transfer of one hydrogen atom from SiH<sub>3</sub>Cl* to the surface, leaving SiH<sub>2</sub>Cl*, on Ni/Si-terminated NiSi(111) with Si preadsorbed at an areal density of 2.6 nm⁻², surface cell area 1.16 nm² | optB88-vdW//rev-vdW-DF2 (remark: the same calculation in rev-vdW-DF2 missed its lab check on clean surfaces' barriers) | activation barrier relative to the adsorbed reactant 0.38 eV | reverse activation barrier from the separately adsorbed products 1.06 eV | apparent activation energy relative to the gas-phase reactant -0.03 eV
splitting of chemisorbed SiCl<sub>2</sub>F<sub>2</sub> into adsorbed SiClF<sub>2</sub> and a chlorine adatom on Si-terminated Mo<sub>3</sub>Si(110) | rev-vdW-DF2 (remark: this method missed its lab check; DFT didn't follow the whole path) | activation barrier relative to the adsorbed reactant 0.32 eV | apparent activation energy relative to the gas-phase reactant -0.03 eV
the reaction (Cp)* → cyclo[CCHCHCHCH]* + H* on Al-terminated γ-TiAl(110) | RPBE//rev-vdW-DF2 | activation barrier relative to the adsorbed reactant 1.25 eV
N<sub>2</sub>H<sub>4</sub>(a) → NH<sub>2</sub>NH(a) + H(a) on the Ni(111) facet | rev-vdW-DF2 (remark: this method missed its lab check) | activation barrier relative to the adsorbed reactant 0.92 eV | apparent activation energy relative to the gas-phase reactant -0.37 eV
the reaction CHNC* → CH* + CN* on Ru(10-11) | rev-vdW-DF2 (remark: this method missed its lab check) | activation barrier relative to the adsorbed reactant 0.33 eV
the reaction tmeda* → CH3N(CH3)CH2CHN(CH3)CH3* + H* on Si-terminated NiSi2(111), tmeda: tetramethylethylenediamine | r2SCAN+rVV10//rev-vdW-DF2 (remark: the same calculation in rev-vdW-DF2 missed its lab check; the barrier may be too low, as DFT didn't follow the whole path) | activation barrier relative to the adsorbed reactant 1.61 eV | apparent activation energy relative to the gas-phase reactant -0.12 eV
splitting of chemisorbed CoI<sub>2</sub> into adsorbed CoI and an iodine adatom on Si-terminated CoSi<sub>2</sub>(111) | r2SCAN+rVV10//rev-vdW-DF2 (remark: the same calculation in rev-vdW-DF2 missed its lab check) | activation barrier relative to the adsorbed reactant 0.38 eV
the reaction CH2CH* → CH2C* + H* on Mo(111) | rev-vdW-DF2 (remark: this method missed its lab check) | activation barrier relative to the adsorbed reactant 0.30 eV
the reaction cyclo[CH2CH2CH2CH2CH2CH2CH2CH]* → cyclo[CH2CH2CH2CH2CH2CH2CHCH]* + H* on Al/Ir-terminated IrAl(110) | optB88-vdW//rev-vdW-DF2 (remark: the same calculation in rev-vdW-DF2 missed its lab check) | activation barrier relative to the adsorbed reactant 0.64 eV
RuF4* → RuF3* + F* on the Al-terminated RuAl(100) surface | optB88-vdW//rev-vdW-DF2 (remark: the same calculation in rev-vdW-DF2 missed its lab check; further bonds break past the saddle) | activation barrier relative to the adsorbed reactant 0.61 eV
the reaction OC(O)C(O)CC(O)O* → CC(O)C(O)O* + CO2* on Cu(111) | RPBE//rev-vdW-DF2 | activation barrier relative to the adsorbed reactant 0.50 eV
the reaction Mo(Cp)* → Mo(cyclo[CCHCHCHCH])* + H* on Si-terminated tetragonal MoSi2(112) | rev-vdW-DF2 (remark: this method missed its lab check) | activation barrier relative to the adsorbed reactant 2.10 eV
Al(Me-amd)(CH<sub>3</sub>)* → Al(Me-amd)* + CH<sub>3</sub>* on the Al/Sc-terminated Al<sub>3</sub>Sc(111) surface, Me-amd: N,N'-dimethylacetamidinate | RPBE//rev-vdW-DF2 | activation barrier relative to the adsorbed reactant 0.91 eV
the reaction Ta(N(CH3)2)4(NH)* → Ta(N(CH3)2)4N* + H* on N-terminated ε-TaN(10-11) | r2SCAN+rVV10//rev-vdW-DF2 (remark: the same calculation in rev-vdW-DF2 missed its lab check) | activation barrier relative to the adsorbed reactant 0.74 eV
SiCl<sub>3</sub>* → SiCl<sub>2</sub>* + Cl* step on the Si-terminated IrSi(011) slab (axes b < a < c) | optB88-vdW//rev-vdW-DF2 (remark: the same calculation in rev-vdW-DF2 missed its lab check) | activation barrier relative to the adsorbed reactant 0.02 eV
elementary step CH<sub>3</sub>C(C)CH<sub>2</sub>* → CH<sub>3</sub>C(C)CH* + H* at the Al/Co-terminated (110) surface of CoAl | RPBE//rev-vdW-DF2 | activation barrier relative to the adsorbed reactant 0.94 eV
reaction Ti(N(CH3)2)2(NH)* → Ti(N(CH3)2)2* + NH* on N/Ti-terminated TiN(100) | rev-vdW-DF2 (remark: this method missed its lab check) | activation barrier relative to the adsorbed reactant 2.59 eV
Mo(NH)Cl<sub>3</sub>* → MoNCl<sub>3</sub>* + H* on the Mo/N-terminated β-Mo<sub>2</sub>N(001) surface | rev-vdW-DF2 (remark: this method missed its lab check; the program warned about an electronic state) | activation barrier relative to the adsorbed reactant 1.06 eV
reaction Al(CH3)3* → Al(CH3)2* + CH3* on Al/Ni-terminated NiAl(110) precovered with 0.6 iPr-amd per nm², 1.64 nm² cell, iPr-amd: N,N'-diisopropylacetamidinate | optB88-vdW//rev-vdW-DF2 (remark: the same calculation in rev-vdW-DF2 missed its lab check on clean surfaces' barriers) | activation barrier relative to the adsorbed reactant 0.22 eV | apparent activation energy relative to the gas-phase reactant -0.81 eV
SiCl<sub>2</sub>N(C(CH<sub>3</sub>)(NCH<sub>3</sub>))(CH<sub>3</sub>)* → Me-amd* + SiCl<sub>2</sub>* on the Ru/Si-terminated (110) surface of CsCl-type RuSi, Me-amd: N,N'-dimethylacetamidinate | r2SCAN+rVV10//rev-vdW-DF2 (remark: the same calculation in rev-vdW-DF2 missed its lab check) | activation barrier relative to the adsorbed reactant 0.50 eV
the reaction CH3CNHCH2* → CH3CNHCH* + H* on Rh(111) | rev-vdW-DF2 (remark: this method missed its lab check) | activation barrier relative to the adsorbed reactant 0.45 eV
CH<sub>3</sub>CH* → CH<sub>2</sub>CH* + H* step on the Si-terminated RhSi(011) slab (MnP prototype, axes b < a < c) | r2SCAN+rVV10//rev-vdW-DF2 (remark: the same calculation in rev-vdW-DF2 missed its lab check) | activation barrier relative to the adsorbed reactant 0.95 eV
decomposition of adsorbed CH<sub>2</sub>OH to adsorbed CH<sub>2</sub> and adsorbed OH on Al-terminated θ-CuAl<sub>2</sub>(001) | rev-vdW-DF2 (remark: this method missed its lab check) | activation barrier relative to the adsorbed reactant 0.55 eV
SiBr<sub>2</sub>Cl* dissociation to SiBr<sub>2</sub>* + Cl* over Si-terminated TiSi(210) (lattice constants b < c < a) | r2SCAN+rVV10//rev-vdW-DF2 (remark: the same calculation in rev-vdW-DF2 missed its lab check) | activation barrier relative to the adsorbed reactant 0.23 eV